DFT results

YZr3 (Cmcm, no. 63); DFT-r2SCAN (remark: metallic, and in good metals electrons carry most of the heat); bulk over shear modulus: 1.82; longitudinal sound speed: 4.76 km/s; transverse sound speed: 2.68 km/s; mean sound speed: 2.98 km/s; Debye temperature: 303 K; minimum lattice thermal conductivity: 0.65 W/(m K)
Cs4TlPb3F12 (Im-3m, no. 229); DFT-r2SCAN; colour CIELAB (L*): 25; colour CIELAB (a*): -4; colour CIELAB (b*): -6; colour CIELAB (C*): 7
Ti5Ga3 (P6_3/mcm, no. 193); DFT-r2SCAN; elastic constant (C11): 254 GPa; elastic constant (C12): 92.7 GPa; elastic constant (C13): 50.3 GPa; elastic constant (C33): 240 GPa; elastic constant (C44): 84.3 GPa
La2MnO5 (P2_1/c, no. 14); r²SCAN+U; electron density of states mass: 1.9 m_e; effective density of conduction states at 300 K: 6.7e+19 per cm³; distance to the next conduction band of its spin: 0.14 eV; hole mass: 5.2 m_e; hole density of states mass: 4.6 m_e; effective density of valence states at 300 K: 2.5e+20 per cm³
PdSnTe3 (P2_1/m, no. 11); r²SCAN+rVV10; mean Bader basin volume (Pd): 18.1 Å³; mean Bader basin volume (Sn): 25.5 Å³; mean Bader basin volume (Te): 34.0 Å³
CaSbO(AsO4) (P2_12_12_1, no. 19); DFT-r2SCAN; mean Bader charge (Ca): 1.66 e; mean Bader charge (Sb): 1.97 e; mean Bader charge (As): 2.82 e; mean Bader charge (O): -1.29 e
MnRhIrAl (F-43m, no. 216); DFT-r2SCAN; net moment: 0.00 μB/atom
Cs2RaZn3F12 (R-3m, no. 166); DFT-r2SCAN; nearest neighbours (Zn–F): 1.87 Å; nearest neighbours (Ra–F): 2.75 Å; nearest neighbours (Cs–F): 2.91 Å
MgCdTe2 (Pm, no. 6); r²SCAN+rVV10; hole mass (at 9° from c): 0.33 m_e; hole mass (along b): 1.2 m_e; hole mass (at 9° from the normal to the bc plane): 2.0 m_e
C16H20FeN14S2 (P-1, no. 2); r²SCAN+rVV10; calculated least direct gap: 2.72 eV
NpHBr5 (C2/c); r²SCAN+rVV10; mean electron mass: 9.40 m_e
La6BiP2S3 (C2/m); r²SCAN+rVV10; interband ε2 (0.5 eV): 25; interband ε2 (0.75 eV): 6.3; interband ε2 (1 eV): 2.9; interband ε2 (1.25 eV): 1.6; interband ε2 (1.5 eV): 1.4; interband ε2 (2 eV): 3.0